{"compound": "ZnTe on +0.25%-strained GaInSb2 (cation first)", "method": "Our DFT code (LDA)", "remark": "positive if it keeps its carrier in the second material", "valence band offset (VBO) [eV]": 0.698, "ΔE_CB [eV]": 0.550}
{"compound": "Si3Ge on +1.4% strained Si with Al–P pairs", "method": "VASP (PBE)", "remark": "positive if it keeps its carrier in the second material", "valence band offset (VBO) [eV]": 0.562, "ΔE_CB [eV]": -0.541}
{"compound": "AlGaIn2As4 on AlGa3As2Sb2 at +0% strain, cation first", "method": "HSE06 with PBE spin-orbit shift and PBE potential alignment", "remark": "positive if it keeps its carrier in the second material", "valence band offset (VBO) [eV]": 0.378, "ΔE_CB [eV]": -0.0715}
{"compound": "MgZn3Se4 on +0%-strained Ga2In2PAs3 (cation first)", "method": "Our DFT code (PBE)", "remark": "positive if it keeps its carrier in the second material", "valence band offset (VBO) [eV]": 1.21, "ΔE_CB [eV]": 0.0912}
{"compound": "Al4AsSb3 on AlGa3Sb4 at +0% strain, cation first", "method": "VASP (LAK)", "remark": "positive if it keeps its carrier in the second material", "valence band offset (VBO) [eV]": 0.426, "ΔE_CB [eV]": -0.0682}
{"compound": "In2PAs on −1%-strained Al3GaSb4 (cation first)", "method": "VASP (PBE)", "remark": "positive if it keeps its carrier in the second material", "valence band offset (VBO) [eV]": 0.392, "ΔE_CB [eV]": -0.718}
{"compound": "GaSb on +0%-strained AlGa3Sb4 (cation first)", "method": "Our DFT code (LDA)", "remark": "positive if it keeps its carrier in the second material", "valence band offset (VBO) [eV]": -0.112, "ΔE_CB [eV]": -0.215}
{"compound": "AlGa3P4/Si heterojunction with anion–Si interface bonds and +1.2% strain in the Si", "method": "VASP (LAK)", "remark": "positive if it keeps its carrier in the second material", "valence band offset (VBO) [eV]": 0.155, "ΔE_CB [eV]": 1.01}
{"compound": "InP on +1.5%-strained In2PAs (cation first)", "method": "VASP (PBE)", "remark": "positive if it keeps its carrier in the second material", "valence band offset (VBO) [eV]": 0.117, "ΔE_CB [eV]": 0.245}
{"compound": "MgCdSe2 grown cation layer first on In2PAs strained by +0.5%, with P–Zn pairs incorporated", "method": "VASP (PBE)", "remark": "positive if it keeps its carrier in the second material", "valence band offset (VBO) [eV]": 1.09, "ΔE_CB [eV]": 0.292}
{"compound": "AlIn3PAs3 on +0.95%-strained AlGaAsSb (cation first)", "method": "HSE06 with PBE spin-orbit shift and PBE potential alignment", "remark": "positive if it keeps its carrier in the second material", "valence band offset (VBO) [eV]": 0.452, "ΔE_CB [eV]": -0.156}
{"compound": "Al2Ga2AsSb3 on +1%-strained GaIn3P2As2 (cation first)", "method": "Our DFT code (PBE)", "remark": "positive if it keeps its carrier in the second material", "valence band offset (VBO) [eV]": -0.429, "ΔE_CB [eV]": 0.263}
{"compound": "GaInP2 on GaAs at −0.8% strain, cation first", "method": "VASP (LAK)", "remark": "positive if it keeps its carrier in the second material", "valence band offset (VBO) [eV]": 0.422, "ΔE_CB [eV]": 0.0951}
{"compound": "Si on −1% strained SiGe", "method": "VASP (LAK)", "remark": "positive if it keeps its carrier in the second material", "valence band offset (VBO) [eV]": 0.381, "ΔE_CB [eV]": -0.302}
{"compound": "AlGaPAs grown cation layer first on SiGe3 strained by −1.2%, with As–Zn pairs incorporated", "method": "Our DFT code (PBE)", "remark": "positive if it keeps its carrier in the second material", "valence band offset (VBO) [eV]": 0.559, "ΔE_CB [eV]": 0.511}
{"compound": "AlGaAs2 on GaAs at +0% strain, cation first", "method": "VASP (LAK)", "remark": "positive if it keeps its carrier in the second material", "valence band offset (VBO) [eV]": 0.300, "ΔE_CB [eV]": 0.0828}
{"compound": "AlAs on GaSb at +0% strain, cation first", "method": "Our DFT code (r2SCAN)", "remark": "positive if it keeps its carrier in the second material", "valence band offset (VBO) [eV]": 0.691, "ΔE_CB [eV]": 0.0778}
{"compound": "cation-initiated AlInAs2-on-AlIn3As4 heterostructure containing Ge–Ge atom pairs, with the substrate under +0.25% strain", "method": "Our DFT code (LDA)", "remark": "positive if it keeps its carrier in the second material", "valence band offset (VBO) [eV]": 0.303, "ΔE_CB [eV]": -0.0194}
{"compound": "GaInAs2 on AlGa3As2Sb2 at +0% strain, cation first", "method": "Our DFT code (PBE)", "remark": "positive if it keeps its carrier in the second material", "valence band offset (VBO) [eV]": 0.214, "ΔE_CB [eV]": -0.432}
{"compound": "MgZnCd2Se4 on +1.1%-strained GaInAs2 (cation first)", "method": "HSE06 with PBE spin-orbit shift and PBE potential alignment", "remark": "positive if it keeps its carrier in the second material", "valence band offset (VBO) [eV]": 1.52}
{"compound": "GaP grown cation layer first on Si7Ge strained by +2.2%, with Al–Si pairs incorporated", "method": "Our DFT code (r2SCAN)", "remark": "positive if it keeps its carrier in the second material", "valence band offset (VBO) [eV]": 1.19, "ΔE_CB [eV]": -0.158}
{"compound": "InAs on Ga2In2PAs3 at +1.75% strain, cation first", "method": "HSE06 with PBE spin-orbit shift and PBE potential alignment", "remark": "positive if it keeps its carrier in the second material", "valence band offset (VBO) [eV]": -0.0993, "ΔE_CB [eV]": -0.252}
{"compound": "In4P3As on GaInAs2 at +1% strain, cation first", "method": "VASP (PBE)", "remark": "positive if it keeps its carrier in the second material", "valence band offset (VBO) [eV]": 0.328, "ΔE_CB [eV]": 0.300}